According to RPBE on rescaled rev-vdW-DF2 geometries, a layer of atomic N on the W(110) surface (5.3 N atoms/nm²) (remark: the same calculation in rev-vdW-DF2 missed its lab check on pure metals) has a mean adsorption energy per N atom (N taken from gaseous NH3 minus 3/2 H2, negative if exothermic) of -0.69 eV.
According to LC-ωPBE-D3(BJ)/SMD//B3LYP-D4, the aqueous cleavage of the Si-N bond of Si(NHSiH3)2F-NHSiH3 (a cluster model of silicon nitride) by NH3 (3 further explicit waters, etchant at 1 mol/L, associative path) (remark: this method missed its lab check) has a reactant-complex free energy at 25 °C, referenced to the free reactants of 29.2 kJ mol⁻¹, a relative Gibbs energy of TS1 (Si-O bond forming and H transfer, 25 °C, separated reactants taken as zero) of 63.9 kJ mol⁻¹, a relative free energy ΔG of the adduct IM1 at 25 °C (separated reactants taken as zero) of 24.1 kJ mol⁻¹, a free energy of the hydrogen-transfer transition state TS2 with respect to the isolated reactants at 25 °C of 41.1 kJ mol⁻¹, a ΔG(IM2) relative to isolated reactants (adduct, T = 25 °C) of 18.8 kJ mol⁻¹ and a ΔG‡ for Si-N bond formation via TS3 measured from the separated reactants at 25 °C of 78.9 kJ mol⁻¹.
According to r2SCAN+rVV10//rev-vdW-DF2, Cl–H bond cleavage in adsorbed HCl on Mo(110), leaving Cl* and H* (remark: not checked against measurements) has a ΔE of reaction with adsorbates at infinite separation of -2.68 eV.
According to transition-state theory on rev-vdW-DF2//r2SCAN+rVV10, the reaction SiCl4(g) → SiCl3* + Cl* (dissociative adsorption) at two neighbouring atoms of a step's edge (bare Si and bare Si) on otherwise hydrogen-terminated Si(001) 2x1 surface with non-rebonded SB-type steps (4.73 nm² cell) (remark: r2SCAN+rVV10 missed its lab check on barriers; a spin crossing wasn't calculated) has a log10 k_ads→TS (k in s⁻¹) at 800 °C of 9.4 and a log10 k_ads→TS (k in s⁻¹) at 1000 °C of 9.9.
According to HSE06, substitutional F at the O site in a-InGaZnO with In:Ga:Zn = 5:1:3 (at an O site originally bonded to Ga at 1.79 Å, Zn at 1.88 Å, In at 2.10 Å, Fermi level at the conduction band minimum, against ½F2 and ½O2) (remark: a learned potential made the glass; not checked against measurements; one site in one model) has a formation energy in charge state +1 of -1.30 eV.
According to optB88-vdW//rev-vdW-DF2, Ru(0001) with adsorbed cyclo-C(CHCH)CHCHCHCHCH (remark: the same calculation in rev-vdW-DF2 missed its lab check) has a reaction energy of formation from gaseous CH4 and gaseous H2 of 5.80 eV.
At the scalar-relativistic r2SCAN level, the Na + Zn system (two neutral atoms in free space) (lowest electronic state found, the interaction energy over the bare nuclei's repulsion) (remark: not checked against measurements) shows a φ(r = 1 Å) of 0.0113, a φ(r = 1.1 Å) of 0.00788, a φ(r = 1.2 Å) of 0.00564, a φ(r = 1.3 Å) of 0.00417, a φ(r = 1.4 Å) of 0.00316 and a φ(r = 1.5 Å) of 0.00245.
At the one-shot HSE06 on r2SCAN+rVV10 orbitals and geometries level, a free-standing (112) slab of tetragonal (P42/nmc) HfO2 with 8 cation layers (indexed on a 3.6 × 3.6 × 5.2 Å cell, 2×1 cell, bare) (remark: not checked against measurements; it may have no barrier to the lower form; only metastable) shows a surface energy (mean of both faces) of 1.65 J m-2 and an energy with respect to the bulk monoclinic (P21/c) phase of 623.9 meV per cation.
According to scalar-relativistic ωB97M-V, the Se + Rb system (two neutral atoms in free space) (lowest electronic state found, head-on collision, by centre-of-mass energy) (remark: not checked against measurements) has a distance of closest approach r_0 at E = 1 eV of 2.100 angstrom, a distance of closest approach r_0 at E = 3 eV of 1.973 angstrom, a distance of closest approach r_0 at E = 10 eV of 1.727 angstrom, a distance of closest approach r_0 at E = 30 eV of 1.437 angstrom, a distance of closest approach r_0 at E = 100 eV of 1.128 angstrom and a distance of closest approach r_0 at E = 300 eV of 0.856 angstrom.
At the r2SCAN + Boltzmann transport level, YNi2Ge2 (No. 139) (remark: this method missed its lab check) shows a phonon-limited electrical resistivity along a at 295 K of 29.1 micro-ohm cm, a phonon-limited electrical resistivity along c at 295 K of 15.1 micro-ohm cm and an orientationally averaged phonon-limited resistivity at 295 K of 22.2 micro-ohm cm.
According to ωB97X-D3(BJ), gaseous PbBr3 (name: lead tribromide) has a harmonic vibrational frequency of mode 1 of 6 (ascending order) of 50 1/cm, a harmonic vibrational frequency of mode 2 of 6 (ascending order) of 51 1/cm, a harmonic vibrational frequency of mode 3 of 6 (ascending order) of 61 1/cm, a harmonic vibrational frequency of mode 4 of 6 (ascending order) of 208 1/cm, a harmonic vibrational frequency of mode 5 of 6 (ascending order) of 230 1/cm and a harmonic vibrational frequency of mode 6 of 6 (ascending order) of 230 1/cm.
According to HSE06 on r2SCAN geometries, an In atom (bonded to 5 O; 3.30 Å from the defect) at interstitial H (charge -1; as a hydroxyl; nearest metals Zn at 2.5 Å, In at 2.7 Å, In at 2.7 Å, Zn at 3.1 Å and In at 3.3 Å) in amorphous InGaZnO4 with a low mass density of 5.24 g cm⁻³ (remark: such values missed their lab check, which had only other elements; a learned potential made the glass; it may ionize in a larger cell; metals trap two of the electrons, and in HSE06 such forms are almost never as stable as charge +1; includes a lasting rearrangement of the glass) has a QCC C_Q for In-115 of 301 MHz.